| crystal | symmetry | case | functional | result |
|---|---|---|---|---|
| dithallium tritelluride | C2/c | gap: own, wavelength: 589, thickness: 500 | r2SCAN+rVV10 | computed optical absorption edge minus bandgap 0.22 eV; computed Kane parameter Ep for the transition across the lowest direct bandgap 2.50 eV; difference in optical absorption threshold between polarizations 0.37 eV; abs. coeff. (589 nm) 67.27 per μm; maximum theoretical power conversion efficiency (PCE) of a solar absorber layer 500 nm thick 19.2 %; refractive index n (λ = 589 nm) 4.59 |
| GaMgCa2N3 | Cm | gap: HSE06, wavelength: 589, thickness: 500 | an independent-particle absorption spectrum (r2SCAN, shifted to HSE06's gap) | computed optical absorption edge minus bandgap 0.05 eV; difference in optical absorption threshold between polarizations 0.42 eV; abs. coeff. (589 nm) 1.11 per μm; maximum theoretical power conversion efficiency (PCE) of a solar absorber layer 500 nm thick 19.5 %; refractive index n (λ = 589 nm) 2.55; optical birefringence at 589 nm 0.326 |